crystal & space group & case & theory & remark & result \\
\hline
InBr₂Cl & C2, monoclinic & - & r2SCAN+D3(BJ) & - & frequency of the highest optical mode at Γ in the computed cell 258.4 1/cm; energy of mixing ΔE_mix (reference states: InCl₃ and InBr₃, both in space group C2/m) 2.275 meV per atom \\
GaO & Imm2 & +1% uniaxial strain along [010], other dimensions held & r2SCAN & - & static relative permittivity 8 \\
LaYRhGe & Amm2, orthorhombic & - & PET-MAD-S 1.6 (machine-learned potential) & - & lowest optical phonon frequency at Γ (imaginary shown as negative) 49.63 1/cm \\
ordered AlP₀.₄Sb₀.₆ & I4̄m2, tetragonal & - & PET-OMat-S+D3(BJ) (machine-learned potential) & - & Hill shear modulus 33.02 GPa; VRH-averaged elastic modulus E 84.68 GPa; single-crystal elastic constant C11 116.3 GPa; single-crystal elastic constant C12 29.23 GPa; single-crystal elastic constant C13 49.96 GPa; single-crystal elastic constant C33 92.74 GPa \\
PtS2O8 & C2/m & - & optB88-vdW & doubtful: it includes the strain energy of another functional's geometry & E_f -1.1 eV/atom \\
Ba₆ZrS₈ & Fm3̄m, cubic & - & HSE06+BSE & - & binding energy of the lowest zero-momentum exciton 0.543 eV; lowest optically allowed excitonic transition energy 2.703 eV; refractive index n at 589 nm with electron-hole interaction 2.418 \\
TaMoRuPt & Pmmm & - & LDA & - & E_f -0.4 eV/atom \\
Mg₂YPd₂ & I4/mmm, tetragonal & - & HSE06 & without LO-TO splitting & highest Γ-point phonon frequency 336 1/cm \\